HSE run on Hf4CuP (P4/mcc, no. 124), (101) facet, t_film = 4.0 Å finished: density of electronic states g(E) within roughly 0.2 eV on either side of the Fermi level = 0.696 states/eV per atom
WC run on YScPd2, (110) film, about 7 Å thick, with Pt for the outermost Pd finished: density of electronic states g(E) within roughly 0.2 eV on either side of the Fermi level = 0.653 states/eV per atom
AM05 run on Ba3Ag2Sn2 (C2/m, no. 12), (010) facet, t_film = 7.4 Å finished: density of electronic states g(E) within roughly 0.2 eV on either side of the Fermi level = 0.609 states/eV per atom
HSE run on LaPd5Al2 (I4/mmm) finished: density of electronic states g(E) within roughly 0.2 eV on either side of the Fermi level = 0.242 states/eV per atom
GGA-PBEsol run on Sc4CN (C2/m, no. 12), (010) facet, t_film = 4.9 Å finished: density of electronic states g(E) within roughly 0.2 eV on either side of the Fermi level = 1.346 states/eV per atom
HSE run on Ba2Ir2BGe2 (C2/m, no. 12), (010) facet, t_film = 4.3 Å (remark: doubtful) finished: density of electronic states g(E) within roughly 0.2 eV on either side of the Fermi level = 0.206 states/eV per atom
WC run on FeB2, slab cut parallel to the (10-10) plane, slab thickness of about 10 Å finished: density of electronic states g(E) within roughly 0.2 eV on either side of the Fermi level = 0.398 states/eV per atom, spin polarization near the Fermi level = 0.57 %, highest spin moment of any atom = 1.049 μB
HSE run on CoNi (P-3m1, no. 164) finished: density of electronic states g(E) within roughly 0.2 eV on either side of the Fermi level = 0.397 states/eV per atom, spin polarization near the Fermi level = -50.93 %, highest spin moment of any atom = 2.014 μB; vs expt.: CoNi (Fm-3m): ordered moment 1.8 μB (for Co, neutron diffraction)
rev-vdW-DF2 run on HfZr2N (Cmc21) finished: density of electronic states g(E) within roughly 0.2 eV on either side of the Fermi level = 0.657 states/eV per atom
GGA-PBEsol run on NbCuSn (Pnma, no. 62), (010) facet, t_film = 3.9 Å finished: density of electronic states g(E) within roughly 0.2 eV on either side of the Fermi level = 0.672 states/eV per atom
r²SCAN run on Ti2ZnAl3 (Cmmm, no. 65), (100) facet, t_film = 5.8 Å finished: density of electronic states g(E) within roughly 0.2 eV on either side of the Fermi level = 0.667 states/eV per atom
HSE run on Y3ZnGa3Ge2 (P-62m, no. 189), (10-10) facet, t_film = 18.3 Å finished: density of electronic states g(E) within roughly 0.2 eV on either side of the Fermi level = 0.278 states/eV per atom
TASK run on TiRu2Ge (Fm-3m), (110) surface, 8.5 Å film finished: density of electronic states g(E) within roughly 0.2 eV on either side of the Fermi level = 0.415 states/eV per atom
SCAN+rVV10 run on Au2GeSb (R-3m, no. 166), (11-20) facet, t_film = 5.9 Å finished: density of electronic states g(E) within roughly 0.2 eV on either side of the Fermi level = 0.531 states/eV per atom
HSE run on Sc3Te4 (C2/m, no. 12), (001) facet, t_film = 18.8 Å finished: density of electronic states g(E) within roughly 0.2 eV on either side of the Fermi level = 0.385 states/eV per atom
r²SCAN run on Ir3Ni (Pmmm, no. 47), (110) facet, t_film = 4.4 Å finished: density of electronic states g(E) within roughly 0.2 eV on either side of the Fermi level = 1.477 states/eV per atom
HSE run on SrCo2PAs (I4mm, no. 107), (100) facet, t_film = 5.7 Å finished: density of electronic states g(E) within roughly 0.2 eV on either side of the Fermi level = 0.187 states/eV per atom, spin polarization near the Fermi level = 58.49 %, highest spin moment of any atom = 1.353 μB
GGA-PBEsol run on CaMgAuIn, slab cut parallel to the (110) plane, with a thickness of about 12 Å, orientation given in the ordered crystal's own axes finished: density of electronic states g(E) within roughly 0.2 eV on either side of the Fermi level = 0.559 states/eV per atom
GGA-PBEsol run on LaIr4Ge6 (I-42m), (001) surface, 13.4 Å film finished: density of electronic states g(E) within roughly 0.2 eV on either side of the Fermi level = 0.462 states/eV per atom
PBEsol+D3(BJ) run on Sn2S3Te (Pmc21), sheet, 2 layers finished: density of electronic states g(E) within roughly 0.2 eV on either side of the Fermi level = 0.140 states/eV per atom
optPBE-vdW run on YNiSn (P-62m, no. 189), (10-10) facet, t_film = 18.7 Å finished: density of electronic states g(E) within roughly 0.2 eV on either side of the Fermi level = 0.581 states/eV per atom
BEEF-vdW run on Ca3Mg2Ga4 (C2/m, no. 12) finished: density of electronic states g(E) within roughly 0.2 eV on either side of the Fermi level = 0.468 states/eV per atom
HSE run on Zr2Ta3Si4 (P21/c, no. 14), (010) facet, t_film = 6.8 Å finished: density of electronic states g(E) within roughly 0.2 eV on either side of the Fermi level = 0.472 states/eV per atom
r²SCAN run on Zr4ZnIn (C2/m, no. 12), (010) facet, t_film = 7.8 Å finished: density of electronic states g(E) within roughly 0.2 eV on either side of the Fermi level = 0.828 states/eV per atom